First-principles data

compound  space group  functional  shortest distance between two atoms [Å]
InGaPSb  Cm  r²SCAN  2.369